Simulation summary

HfCu2O5 (P21) by r²SCAN -> atomic volume 11.6 A^3/atom
CrCa3O4 (Pmmm) by r²SCAN -> E_form -2.86 eV/atom
IrFe (I41/amd) by r²SCAN -> stabilisation energy of spiral magnetic order with respect to the lowest-energy collinear order 0.0 meV per magnetic atom, spin-spiral twist rate q 0 ° per nm, deviation from collinearity of the nearest mutually rotated spins in the spin spiral 0.00 degrees, fraction of the spin-twist energy cost canceled by competing exchange interactions 5 %
Mg3SbP (Ibca) by r2SCAN+rVV10 -> net magnetization 0.00 μB/atom
In2Ge2Te (I41/amd), (101) facet by r2SCAN+rVV10 -> γ_surf 0.61 J/m^2
rock salt scandium arsenide, NSP calculation by r²SCAN -> E_form -1.59 eV/atom; vs measured: ScAs (Fm-3m): formation enthalpy -1.39 eV/atom (298 K)
Ga3Sc5Li3H5 (Imm2) by r²SCAN -> maximum on-site magnetic moment 0.08 μ_B, saturation magnetic polarisation J_s 0.00 T, magnitude of the spin polarisation P at the Fermi energy 8 %, E(lowest non-FM order) − E(FM) 9 meV per magnetic atom
CoV6P (Pm-3) by r²SCAN -> calculated bandgap 0.00 eV
CrMoO4 (I41md) by HSE06 -> maximum on-site magnetic moment 2.46 μ_B, saturation magnetic polarisation J_s 0.74 T, E(lowest non-FM order) − E(FM) 3 meV per magnetic atom
GaTi5BaN2 (P-1) by r²SCAN -> E_form -1.01 eV/atom
Mg2BiSe3F (P-6m2) by r2SCAN+rVV10 -> atomic volume 20.4 A^3/atom
Ga9W (Cmme) by r²SCAN -> atomic volume 20.2 A^3/atom